Relaxed structures from a DFT study of a free-standing (001) film of 3 cation layers cut from polar orthorhombic (Pca21) HfO2; polar axis c, bare

They can include metastable forms, forms that only their symmetry keeps from distorting, and reference structures, such as a clean host or a free molecule. Many lattices were held, and may come from another functional. Learned potentials proposed many of the starting structures, and made any amorphous part.

A film (6 Hf and 12 O atoms), relaxed in r2SCAN+rVV10:
18
Lattice="5.0147 0 0 0 5.2247 0 0 0 21.2" pbc="T T F"
O 2.669 1.927 7.003
O 0.162 4.539 7.003
Hf 1.462 0.641 7.875
Hf 3.969 3.253 7.875
O 0.016 1.752 8.711
O 2.524 4.364 8.711
O 2.291 1.432 9.744
O 4.798 4.044 9.744
Hf 0.824 2.558 10.6
Hf 3.331 5.171 10.6
O 4.799 1.072 11.456
O 2.291 3.684 11.456
O 2.526 0.75 12.49
O 0.019 3.363 12.49
Hf 3.972 1.861 13.326
Hf 1.465 4.474 13.326
O 0.165 0.575 14.197
O 2.672 3.187 14.197
